Simulation summary

aluminum at the (11-22)[1-100] symmetric tilt grain boundary in hcp ruthenium, substitutional at the most compressed Ru site, one solute per 0.95 nm² | r2SCAN meta-GGA (remark: this method missed its lab check) | E_seg relative to a substitutional site in bulk Ru (negative if bound): -0.12 eV